Calculated properties

SnCaTe₂ (110) in P4/mmm / r2SCAN+rVV10 / VBM depth below vacuum: 4.05 eV
AlSrO₃ in Pm-3m / r2SCAN / transport spin polarisation Pt (negative for minority spin): -100 % / smallest principal plasma frequency: 3.02 eV / largest principal plasma frequency: 3.02 eV / ρλ product: 15.8 10⁻¹⁶ Ω m² / (ρλ)_min (best transport axis): 15.8 10⁻¹⁶ Ω m² / product of bulk resistivity and mean free path along the least favourable axis: 15.8 10⁻¹⁶ Ω m²